DFT results

Within transition-state theory on optB88-vdW//r²SCAN+rVV10 (no better than guessing on published processes), the initial uptake of (2,4-dimethylpentadienyl)(ethylcyclopentadienyl)ruthenium after the inhibitor aniline (100 Pa; a full layer wherever it stays) on clean Ru(0001) surface versus an a-SiO$_2$ surface with 4.1 OH groups per nm² (precursor pressure of 10 Pa) (remark: r2SCAN+rVV10 missed its lab check on sticking probabilities; first steps on ideal surfaces, not a film's selectivity; one patch of a glass that a learned potential made; the limits are for a further step that takes 1 s or no time; the slab has a lower form; this approach missed its lab check on selectivity; uptake on Ru(0001) may be too high; uptake on SiO2 is rough) is found to have a minimum log10 ratio of the uptake rate on Ru(0001) to that on SiO$_2$ at 150 °C of 0.0 and a log10(uptake rate on Ru(0001) / uptake rate on SiO$_2$) at 150 °C, upper limit of 4.3. Within transition-state theory on r²SCAN+rVV10, MoCl5 adsorbed on a full inhibitor layer of pivalic acid (bound by tBuCOOH + OH* → C5H9O2* + H2O; 2.8 per nm²) on non-crystalline SiO$_2$ with 4.1 surface OH groups per square nanometer (at a gas pressure of 10 Pa, in a 1.45 nm² simulation cell) (remark: not checked against measurements; one patch of a glass that a learned potential made; the slab has a lower form; with estimated vibrations) is found to have a log₁₀ of the equilibrium fractional surface coverage of the undissociated molecule at 400 °C, reactions excluded of -7.0. Within r²SCAN + harmonic transition-state theory, a regular O atom near the interface of amorphous SiO2 on β-Ga2O3(-201) (1.3 Å into the amorphous SiO2 from interface 2, total charge +1, reaction: among the atoms of O-H, a step that breaks Ga-O, Ga-O and O-H and forms O-H) (remark: one path at one site in one model; a more direct path may be much lower; only H's modes are counted; no tunnelling; not checked against measurements) is found to have a k$_H$/k$_D$ for the forward reaction at 125 °C of 3.6 and a k$_H$/k$_D$ for the forward reaction at 400 °C of 2.3. Interstitial C in ZrN (Fm-3m) (most stable site, C takes a site of N and pushes that atom out, C next to 1 N, host N displaced off the lattice sites, C taken from diamond) was studied in PBEsol on rescaled r²SCAN geometries (remark: not checked against measurements), where its solution energy without ZPE correction equals 4.28 eV. Within B2GP-PLYP-D3(BJ)//ωB97X-D3(BJ), the gas-phase dissociative electron attachment e⁻ + ZrCpH → ZrCp + H⁻ (remark: not checked against measurements; a ground state's spin is unsure) is found to have a thermodynamic threshold (T = 0 K) of 2.74 eV. gaseous Si(O)H(OH)⁺ (doublet, cation of: hydrido(hydroxo)oxosilicon) was studied in ωB97X-D3(BJ), where its energy of zero-point vibrations equals 0.679 eV, its minimum harmonic frequency ω$_{min}$ equals 269 cm^-1 and its ω$_{max}$ (harmonic) equals 3831 cm^-1. PtGe$_2$ (Pnnm) (crystal structure from r2SCAN, cell edges c, a, b in order of increasing length) was studied in r²SCAN with spin–orbit coupling + Boltzmann transport with a constant relaxation time (remark: the same calculation in r2SCAN missed its lab check on Hall coefficients for a constant mean free path), where its ordinary Hall effect (OHE) coefficient in a weak a-axis magnetic field at 295 K (negative for electrons) equals 9.62 ×10⁻¹⁰ m³/C, its ordinary R$_H$ at 295 K (H ∥ b, low-field limit, negative if electron-like) equals 5.65 ×10⁻¹⁰ m³/C, its low-field ordinary R$_H$ (295 K, H ∥ c) equals 6.39 ×10⁻¹⁰ m³/C and its orientation-averaged normal Hall coefficient at 295 K (low field, negative for n-type conduction) equals 7.22 ×10⁻¹⁰ m³/C. An O atom (bonded to 2 In, 1 Ga and 1 Zn; 3.61 Å from the defect) at an O vacancy holding one H (charge -1; as H on metal; the missing O was bonded to 2 In and 1 Ga; nearest metals Ga at 1.6 Å, In at 1.9 Å, In at 2.3 Å, In at 3.2 Å and Zn at 3.3 Å) in amorphous 1:2:1 indium-gallium-zinc oxide was studied in r²SCAN (remark: such values missed their lab check; a learned potential made the glass; metals trap two of the electrons, and in HSE06 such forms are almost never as stable as charge +1), where its oxygen-17 quadrupolar coupling C_Q equals 1.54 MHz and its asymmetry parameter η of the electric field gradient tensor equals 0.84. The etch step (*Si)3Si(CH3) + HF(g) + HF(g) → (*Si)2SiF(CH3) + *SiH + HF(g) (HF breaking the Si-Si back bond, with a second HF as the proton's relay) on Si(111), with one CH3 on each top Si atom (1.15 nm² cell) was studied in HSE06-D3(BJ)//r²SCAN+rVV10 with a ωB97M-V cluster correction (remark: r2SCAN+rVV10 missed its lab check on barriers), where its forward barrier from the adsorbed state equals 1.88 eV, its ΔE$_{TS}$ vs. isolated reactants equals 1.43 eV, its backward activation energy E$_a$,b (adsorbed products as reference) equals 1.62 eV and its overall activation energy (maximum energy rise from any state to any later state, desorption included) equals 1.98 eV. Within r²SCAN-D4/SMD//B3LYP-D4 with no outer waters and a literature proton hydration energy, the aqueous half-reaction [SeO2(OH)2] + 2 e⁻ ⇌ [SeO3]²⁻ + H2O (remark: the same calculation in ωB97M-V/SMD missed its lab check; the method's mean absolute error on like measurements is 0.26 V) is found to have a standard electrode potential vs SHE of 0.50 V. Within rev-vdW-DF2, In in place of one Ni atom 4.2 Å below the Al/Ni-terminated NiAl(110) surface is found to have a z(In) − z(top atoms of clean surface) of -4.05 Å, a distance of In from the ideal lattice position of 0.11 Å, an In–Al nearest-neighbour distance of 2.64 Å, an In–Ni nearest-neighbour distance of 2.79 Å, an In Bader charge of -0.87 e and a largest shift in a host atom's position of 0.30 Å. An O atom (bonded to 1 In, 1 Ga and 1 Zn; 3.87 Å from the defect) at interstitial H (charge -1; as H on metal; nearest metals In at 1.8 Å, In at 2.9 Å, Zn at 3.3 Å, In at 3.4 Å and Zn at 3.5 Å) in amorphous InGaZnO4 of low density (5.24 g/cm³) was studied in HSE06 on r²SCAN geometries (remark: such values missed their lab check; a learned potential made the glass; usually not the lowest form at this charge), where its oxygen-17 quadrupolar coupling C_Q equals 3.71 MHz.